Calculated properties

## CaSi6N8 (space group Imm2)
r2SCAN results
a-axis hole effective mass: 0.83 m0
m*h,b: 3.4 m0
effective mass of holes in the c direction: 6.0 m0

## NaBa3SbO6 (space group R-3c)
r2SCAN results
hole effective mass in the ab plane: 4.0 m0
effective mass of holes in the c direction: 2.5 m0

## TbDyAg2O4 (space group P-3m1)
r2SCAN results
hole effective mass in the ab plane: 1.9 m0
effective mass of holes in the c direction: 6.0 m0

## BaCu2ZrS4 (space group I222)
r2SCAN results
effective mass of holes in the c direction: 0.51 m0
m*h,b: 0.56 m0
a-axis hole effective mass: 1.7 m0

## C16H11N3 (space group P-1)
r2SCAN+rVV10 results
hole effective mass mh* at 26° from the (100) normal: 7.6 m0
effective hole mass 13° away from the [10−1] direction: 12 m0
effective hole mass at 14 degrees from the direction perpendicular to the a–c plane: 24 m0

## ZnAlCrS4 (space group Imma)
r2SCAN results
m*h,b: 0.63 m0
effective mass of holes in the c direction: 1.3 m0
a-axis hole effective mass: 2.2 m0

## Li2TlLaO4 (space group I-42m)
r2SCAN results
hole effective mass in the ab plane: 3.2 m0
effective mass of holes in the c direction: 3.0 m0

## ScGa2AlO6 (space group C2/c)
r2SCAN results
effective mass of holes in the [10−1] direction: 1.1 m0
hole effective mass mh* at 26° from the (001) normal: 4.8 m0
m*h,b: 6.6 m0

## LiCd4F10 (space group C2/m)
r2SCAN results
mh* (3° from a): 4.4 m0
m*h,b: 5.1 m0
hole effective mass mh* at 3° from the (001) normal: 23 m0

## CaH2P2O7 (calcium dihydrogen pyrophosphate) (space group C2/c)
r2SCAN results
m*h,b: 3.3 m0
mh* (2° from a): 4.4 m0

## Pm6TcO12 (space group R-3)
r2SCAN results
hole effective mass in the ab plane: 36 m0
effective mass of holes in the c direction: 3.8 m0

## Ra2VBr6 (space group P21/c)
r2SCAN+U+rVV10 results
m*h,b: 26 m0
a-axis hole effective mass: 29 m0

## K2TcOCl5 (space group Pnma)
r2SCAN+rVV10 results
m*h,b: 3.2 m0
a-axis hole effective mass: 41 m0

## BaZnTe2O7 (space group Ama2)
r2SCAN results
a-axis hole effective mass: 0.66 m0
effective mass of holes in the c direction: 3.1 m0
m*h,b: 26 m0

## RbCuCdF6 (space group Imma)
r2SCAN results
a-axis hole effective mass: 3.8 m0
effective mass of holes in the c direction: 4.7 m0
m*h,b: 9.7 m0

## C22H24N2O6S (space group P1)
r2SCAN+rVV10 results
effective hole mass 4° away from the [111] direction: 9.7 m0

## CsCaInBr6 (space group P312)
r2SCAN+rVV10 results
hole effective mass in the ab plane: 8.4 m0
effective mass of holes in the c direction: 27 m0

## Na2CaPbF8 (space group Pmmm)
r2SCAN results
m*h,b: 0.93 m0
a-axis hole effective mass: 16 m0

## KGeBrF2 (space group P2_1/m)
r2SCAN+rVV10 results
a-axis hole effective mass: 0.72 m0
m*h,b: 4.0 m0
hole effective mass perpendicular to the ab plane: 27 m0

## ordered RbI0.8Br0.2 (space group Immm)
r2SCAN+rVV10 results
m*h,b: 2.1 m0
a-axis hole effective mass: 2.3 m0
effective mass of holes in the c direction: 9.2 m0

## SrSc2Se4 (space group Cmcm)
r2SCAN+rVV10 results
effective mass of holes in the c direction: 0.40 m0
m*h,b: 1.1 m0
a-axis hole effective mass: 1.4 m0

## CaLa2PdO6 (space group P2_1/c)
r2SCAN results
m*h,b: 2.7 m0
hole effective mass at 21° from the c axis: 3.6 m0
hole effective mass mh* at 21° from the (100) normal: 4.9 m0

## MnS2 (manganese disulphide) (space group C2/m)
r2SCAN+rVV10 results
a-axis hole effective mass: 0.31 m0
m*h,b: 0.59 m0
hole effective mass perpendicular to the ab plane: 5.7 m0

## DyErCu2O2Se2 (space group P4mm)
r2SCAN results
hole effective mass in the ab plane: 0.60 m0
effective mass of holes in the c direction: 2.9 m0